{"compound": "tetragonal CaTiO3", "space_group": "I4/mcm", "method": "G0W0+BSE", "binding energy of the lowest Q = 0 exciton [eV]": 0.488, "refractive index at λ = 589 nm from the Bethe–Salpeter equation": 2.353, "measured": "CaTiO3 (perovskite, orthorhombic, Pnma): refractive index 2.38 (at 589 nm)"}
{"compound": "NaAuC2", "space_group": "P4/mmm, No. 123", "system": "(1 1 0) slab, 5.3 Å thick film", "method": "HSE06+BSE", "binding energy of the lowest Q = 0 exciton [eV]": 1.450, "energy of the first bright exciton [eV]": 2.300}
{"compound": "LaScO2Se", "space_group": "Cmcm", "method": "HSE06+BSE", "remark": "doubtful", "binding energy of the lowest Q = 0 exciton [eV]": 0.372, "energy of the first bright exciton [eV]": 2.816, "refractive index at λ = 589 nm from the Bethe–Salpeter equation": 2.731}
{"compound": "H2Cd2O3", "space_group": "P-3m1", "system": "sheet, 2 layers", "method": "G0W0+BSE", "binding energy of the lowest Q = 0 exciton [eV]": 0.600, "energy of the first bright exciton [eV]": 1.590}
{"compound": "TiRhAs", "space_group": "F-43m, No. 216", "system": "(1 1 0) slab, 4.1 Å thick film", "method": "HSE06+BSE", "binding energy of the lowest Q = 0 exciton [eV]": 0.375, "energy of the first bright exciton [eV]": 0.842}